Calculated properties

We ran r2SCAN on hexagonal EuAgAs [P6_3/mmc] and found that its interband ε2 at 0.5 eV is 15, its interband ε2 at 0.75 eV is 13, its interband ε2 at 1 eV is 8.2, its interband ε2 at 1.25 eV is 5.0, its interband ε2 at 1.5 eV is 4.0 and its interband ε2 at 2 eV is 6.7.
We ran r2SCAN on tetragonal Pt5InGa [P4/mmm] and found that its interband ε2 at 0.5 eV is 62, its interband ε2 at 0.75 eV is 35, its interband ε2 at 1 eV is 26, its interband ε2 at 1.25 eV is 33, its interband ε2 at 1.5 eV is 33 and its interband ε2 at 2 eV is 22.
We ran r2SCAN on orthorhombic ordered Mg1.5Zn4.5Ag [Immm] and found that its interband ε2 at 3 eV is 9.7 and its interband ε2 at 5 eV is 2.0.
When monoclinic Sc4SeS4 [C2/m] is calculated with r2SCAN, the interband ε2 at 3 eV is 2.7 and the interband ε2 at 5 eV is 6.9.
When orthorhombic Sm2ReC2 [Pnma] is calculated with r2SCAN, the interband ε2 at 3 eV is 9.8 and the interband ε2 at 5 eV is 7.7.
When orthorhombic Ag3ZnAl2 [Pmmn] is calculated with r2SCAN, the interband ε2 at 0.5 eV is 66, the interband ε2 at 0.75 eV is 39, the interband ε2 at 1 eV is 25, the interband ε2 at 1.25 eV is 24, the interband ε2 at 1.5 eV is 23 and the interband ε2 at 2 eV is 27.
When Pd3GeAs [Pmc21] is calculated with r2SCAN, the interband ε2 at 0.5 eV is 68, the interband ε2 at 0.75 eV is 58, the interband ε2 at 1 eV is 39, the interband ε2 at 1.25 eV is 34, the interband ε2 at 1.5 eV is 23 and the interband ε2 at 2 eV is 17.
When monoclinic Ca8Ag2Au [C2/m] is calculated with r2SCAN, the interband ε2 at 3 eV is 1.8 and the interband ε2 at 5 eV is 2.7.